rev-vdW-DF2 run on elementary step N2H4* + Cl* → NH2NH* + HCl* on Mo(110) (remark: this method missed its lab check; only an estimate, as no saddle converged) finished: activation barrier from reactants adsorbed at infinite separation = 2.08 eV